First-principles data

Task: estimate the r²SCAN result for Mg2Nb3VN6 (space group P63/mcm) (remark: the magnetic order is undecided).
Answer: maximum magnetic moment on an individual atom 0.83 μB, net magnetization 0.00 T, spin polarization ratio at the Fermi energy (absolute value) 0.00 % and FM stabilisation energy against the most favourable competing order -4 meV per magnetic atom

Task: estimate the r2SCAN+rVV10 result for TaNb2Se5 (space group P21/c) (remark: the magnetic order is undecided).
Answer: maximum magnetic moment on an individual atom 1.04 μB, net magnetization 0.00 T, spin polarization ratio at the Fermi energy (absolute value) 0.00 % and FM stabilisation energy against the most favourable competing order -4 meV per magnetic atom

Q: What does r2SCAN+rVV10 give for NiCuAuSe (space group Immm)?
A: The maximum magnetic moment on an individual atom is 1.12 μB, the net magnetization is 0.00 T and the spin polarization ratio at the Fermi energy (absolute value) is 0.00 %.

Task: estimate the r2SCAN+U result for Mg11Mn7V6O24 (space group P-4m2).
Answer: maximum magnetic moment on an individual atom 4.20 μB, net magnetization 0.41 T and FM stabilisation energy against the most favourable competing order -124 meV per magnetic atom